Calculated properties

compound & symmetry & system & method & remark & a_iso(¹⁴N) [MHz] & ¹⁴N anisotropic hyperfine constant b (A∥ = a + 2b) [MHz] & ¹⁴N quadrupole coupling constant e²qQ/h [MHz] & integrated spin magnetization in the atom's Voronoi volume [electrons] \\
\hline
beta-Si3N4 & - & substitutional germanium on the silicon site, charge -1, spin 1/2, about Cs symmetry, nucleus: N with 3 Si at 1.74 Å, 3.0 Å from the atom with the most spin & PBEsol on HSE06 geometries & this charge is never the stable one & 2.58 & 0.66 & -2.10 & 0.029 \\
wurtzite AlN & No. 186 & aluminum antisite on the nitrogen site, charge 0, spin 1, about C3v symmetry, nucleus: N with 4 Al at 1.86 to 1.92 Å, 3.4 Å from the atom with the most spin, mean of 3 alike & PBEsol on HSE06 geometries & - & 1.86 & 0.57 & -0.46 & 0.022 \\